Calculated properties

F$_2$GeH$_3$NOS in P$\bar{1}$, No. 2, at 0.5 GPa | r2SCAN+D3(BJ)-ATM | calculated electronic band gap 5.84 eV
KIrS2 in P-3m1 | GAM | incompressibility 68 GPa
C34H44 in P-1, at 1.5 GPa | vdW-DF2 | harmonic average of the effective mass of holes over crystal directions 5.704 m_0
Br$_2$PdS$_6$ in P$\bar{1}$, No. 2, -0.5% uniaxial strain along [001] | rev-vdW-DF2 (remark: doubtful) | effective mass of electrons 1.08 m_0